Calculated properties

Formula; Symmetry; Theory; Bulk modulus B [GPa]
Cd2SeS; R-3m; r2SCAN+rVV10; 80